| Formula | System | Functional | Remark | Result |
|---|---|---|---|---|
| bare Ru(0001) | reaction AlMe2(OiPr) → AlMe(OiPr)* + Me* (AlMe2(OiPr) = isopropoxodimethylaluminium), 1.01 nm² cell, gas at 10 Pa | transition-state theory on r2SCAN+rVV10 | this method missed its lab check on sticking probabilities; an upper limit; no saddle was found | lg(r_net / s⁻¹) per site, competing pathways excluded, T = 150 °C 4.4; lg(r_net / s⁻¹) per site, competing pathways excluded, T = 250 °C 4.3; lg(r_net / s⁻¹) per site, competing pathways excluded, T = 350 °C 4.3; lg(r_net / s⁻¹) per site, competing pathways excluded, T = 450 °C 4.3 |
| bare (100) face of TiN | reaction [C2H6N]* + Ru(tmm)(CO)3 → [C2H6N]Ru(tmm)(CO)2* + CO (Ru(tmm)(CO)3 = tricarbonyl(trimethylenemethane)ruthenium) at a full inhibitor layer of bis(dimethylamino)dimethylsilane (bound by SiMe2(NMe2)2 → SiC4H12N* + C2H6N*; 1.1 per nm²), 1.78 nm² supercell, gas pressure 10 Pa | transition-state theory on r2SCAN+rVV10 | not checked against measurements; its electronic state is in doubt; other bonds change too; with estimated vibrations | lg(r_net / s⁻¹) per site, competing pathways excluded, T = 150 °C -19.5; lg(r_net / s⁻¹) per site, competing pathways excluded, T = 250 °C -15.7; lg(r_net / s⁻¹) per site, competing pathways excluded, T = 350 °C -13.1 |
| amorphous HfO2 surface with an OH density of 6.7 nm⁻² | reaction [C4H9O3P]H* + Hf(NEtMe)4 → [C4H9O3P]Hf(NEtMe)3* + HNEtMe (Hf(NEtMe)4 = tetrakis(ethylmethylamido)hafnium) at a full inhibitor layer of butylphosphonic acid (bound by BuPO3H2 + OH* → PC4H10O3* + H2O; 3.3 per nm²), less one molecule per cell,, 1.19 nm² supercell, gas pressure 10 Pa | transition-state theory on optB88-vdW//r2SCAN+rVV10 | not checked against measurements; an unconfirmed saddle; one patch of a glass that a learned potential made; other bonds change too; the separated products may be too high; with estimated vibrations | lg(r_net / s⁻¹) per site, competing pathways excluded, T = 150 °C 2.6; lg(r_net / s⁻¹) per site, competing pathways excluded, T = 250 °C 3.7; lg(r_net / s⁻¹) per site, competing pathways excluded, T = 350 °C 2.7 |
| bare (110) face of molybdenum | reaction MoO2Cl2 → MoOCl2* + O* at a full inhibitor layer of methanesulfonic acid (bound by MeSO3H → CH3SO3* + ½ H2; 5.9 per nm²), 1.54 nm² supercell, gas pressure 10 Pa | transition-state theory on optB88-vdW//r2SCAN+rVV10 | not checked against measurements; an inhibitor lifts off the surface, over an unknown barrier; from a constrained structure, not a true saddle; includes a rearrangement of the surface; the inhibitors move aside, over an unknown barrier; the product can fall back, so it assumes a further step that takes 1 s; the top may be a constrained point on the way into the layer; with estimated vibrations | lg(r_net / s⁻¹) per site, competing pathways excluded, T = 250 °C -11.1; lg(r_net / s⁻¹) per site, competing pathways excluded, T = 400 °C -11.9; lg(r_net / s⁻¹) per site, competing pathways excluded, T = 550 °C -12.3 |
| amorphous Si3N4 with 4.3×10¹⁴ cm⁻² NH2 and 4.3×10¹⁴ cm⁻² NH | reaction [C2H3O2]* + Ru(C6H6)(chd) → [C2H3O2]Ru(C6H6)* + chd (Ru(C6H6)(chd) = (benzene)(1,3-cyclohexadiene)ruthenium) at a full inhibitor layer of acetic acid (bound by AcOH + NH2* → C2H3O2* + NH3; 4.3 per nm²), 1.16 nm² supercell, gas pressure 10 Pa | transition-state theory on r2SCAN+rVV10 | not checked against measurements; from a constrained structure, not a true saddle; its edge-sharing tetrahedra may be unusually reactive; one patch of a glass that a learned potential made; the slab has a lower form; the true top may be higher; with estimated vibrations | lg(r_net / s⁻¹) per site, competing pathways excluded, T = 150 °C -33.0; lg(r_net / s⁻¹) per site, competing pathways excluded, T = 250 °C -26.8; lg(r_net / s⁻¹) per site, competing pathways excluded, T = 350 °C -22.6 |
| amorphous Al2O3 with 7.2 OH per nm² | reaction C2H5O* + H2 → C2H6O + H* at a full inhibitor layer of iodoethane (bound by EtI + H* → C2H5* + HI; 4.5 per nm²), 1.11 nm² cell, gas at 10 Pa | transition-state theory on HSE06-D3(BJ)//r2SCAN+rVV10 | r2SCAN+rVV10 missed its lab check on layers' densities and losses; a lower path may exist; one patch of a glass that a learned potential made; the slab has a lower form | lg(r_net / s⁻¹) per site, competing pathways excluded, T = 150 °C -17.3; lg(r_net / s⁻¹) per site, competing pathways excluded, T = 250 °C -13.5; lg(r_net / s⁻¹) per site, competing pathways excluded, T = 350 °C -11.0; lg(r_net / s⁻¹) per site, competing pathways excluded, T = 450 °C -9.2 |
| amorphous SiO2 surface with an OH density of 4.1 nm⁻² | reaction O-H* + SiMe2(NMe2)2 → O-SiMe2(NMe2)* + HNMe2 (SiMe2(NMe2)2 = bis(dimethylamino)dimethylsilane), 1.45 nm² supercell, gas pressure 10 Pa | transition-state theory on optB88-vdW//r2SCAN+rVV10 | r2SCAN+rVV10 missed its lab check on sticking probabilities; one patch of a glass that a learned potential made; the slab has a lower form | lg(r_net / s⁻¹) per site, competing pathways excluded, T = 150 °C 4.1; lg(r_net / s⁻¹) per site, competing pathways excluded, T = 250 °C 3.1; lg(r_net / s⁻¹) per site, competing pathways excluded, T = 350 °C 1.9; lg(r_net / s⁻¹) per site, competing pathways excluded, T = 450 °C 1.0 |
| (2×1) oxygen-covered W(110) surface (½ ML in threefold sites) | reaction H2 → H* + H* (on the surface's metal atoms), 1.13 nm² supercell, gas pressure 10 Pa | transition-state theory on r2SCAN+rVV10 | this method missed its lab check on barriers; assumes that the H is carried off | lg(r_net / s⁻¹) per site, competing pathways excluded, T = 150 °C 3.2; lg(r_net / s⁻¹) per site, competing pathways excluded, T = 250 °C 3.3; lg(r_net / s⁻¹) per site, competing pathways excluded, T = 350 °C 3.4; lg(r_net / s⁻¹) per site, competing pathways excluded, T = 450 °C 3.5 |
| hydroxylated monoclinic ZrO2(-111), with 4.5 bridging OH per nm² | reaction O-H* + Hf(NMe2)4 → O-Hf(NMe2)3* + HNMe2 (Hf(NMe2)4 = tetrakis(dimethylamido)hafnium), 1.33 nm² cell, gas at 10 Pa | transition-state theory on rev-vdW-DF2//r2SCAN+rVV10 | this method missed its lab check on sticking probabilities; includes a rearrangement of the surface | lg(r_net / s⁻¹) per site, competing pathways excluded, T = 150 °C 4.1; lg(r_net / s⁻¹) per site, competing pathways excluded, T = 250 °C 4.1; lg(r_net / s⁻¹) per site, competing pathways excluded, T = 350 °C 4.0; lg(r_net / s⁻¹) per site, competing pathways excluded, T = 450 °C 3.9 |
| amorphous TiO2 surface with an OH density of 4.1 nm⁻² | reaction O-H* + Hf(NMe2)4 → O-Hf(NMe2)3* + HNMe2 (Hf(NMe2)4 = tetrakis(dimethylamido)hafnium) at a full inhibitor layer of (dimethylamino)trimethylsilane (bound by SiMe3(NMe2) + H* → SiC3H9* + C2H7N; 3.4 per nm²), less one molecule per cell,, 1.46 nm² supercell, gas pressure 10 Pa | transition-state theory on r2SCAN+rVV10 | not checked against measurements; one patch of a glass that a learned potential made; with estimated vibrations | lg(r_net / s⁻¹) per site, competing pathways excluded, T = 150 °C 4.0; lg(r_net / s⁻¹) per site, competing pathways excluded, T = 250 °C 2.4; lg(r_net / s⁻¹) per site, competing pathways excluded, T = 350 °C 1.1 |
| bare (111) face of copper | reaction HfCp(NMe2)3 → C11H22HfN3* + H* (by C-H scission; HfCp(NMe2)3 = (cyclopentadienyl)tris(dimethylamido)hafnium) at a full inhibitor layer of pyrrole (bound by pyrrole → C4H4N* + ½ H2; 4.0 per nm²), less one molecule per cell,, 1.48 nm² supercell, gas pressure 10 Pa | transition-state theory on optB88-vdW//r2SCAN+rVV10 | not checked against measurements; a product has no bond to the surface, and might desorb; assumes that the H is carried off; with estimated vibrations | lg(r_net / s⁻¹) per site, competing pathways excluded, T = 150 °C 4.1; lg(r_net / s⁻¹) per site, competing pathways excluded, T = 250 °C 3.8; lg(r_net / s⁻¹) per site, competing pathways excluded, T = 350 °C 3.0 |
| amorphous Ta2O5 surface with an OH density of 4.7 nm⁻² | reaction SiMe3(NMe2) → SiMe3* + NMe2* (SiMe3(NMe2) = (dimethylamino)trimethylsilane), 1.27 nm² supercell, gas pressure 10 Pa | transition-state theory on optB88-vdW//r2SCAN+rVV10 | r2SCAN+rVV10 missed its lab check on sticking probabilities; one patch of a glass that a learned potential made; the product can fall back, so it assumes a further step that takes 1 s; the slab has a lower form; with estimated vibrations | lg(r_net / s⁻¹) per site, competing pathways excluded, T = 150 °C 1.7; lg(r_net / s⁻¹) per site, competing pathways excluded, T = 250 °C -1.3; lg(r_net / s⁻¹) per site, competing pathways excluded, T = 350 °C -3.4; lg(r_net / s⁻¹) per site, competing pathways excluded, T = 450 °C -4.9 |
| AlN(0001), with NH2 on three in four of the top Al atoms and NH3 on the rest, carrying the product of Mo(CO)6 → Mo(CO)5* + CO | reaction Mo(CO)5* + H2 → Mo(CO)4(H2)* + CO, 1.00 nm² supercell, gas pressure 10 Pa | transition-state theory on optB88-vdW//r2SCAN+rVV10 | not checked against measurements; a lower path may exist; the ligand could probably leave far faster unaided; the polar slab has an unscreened field; the saddle may be that of another motion | lg(r_net / s⁻¹) per site, competing pathways excluded, T = 150 °C -8.8; lg(r_net / s⁻¹) per site, competing pathways excluded, T = 250 °C -5.8; lg(r_net / s⁻¹) per site, competing pathways excluded, T = 350 °C -3.7; lg(r_net / s⁻¹) per site, competing pathways excluded, T = 450 °C -2.3 |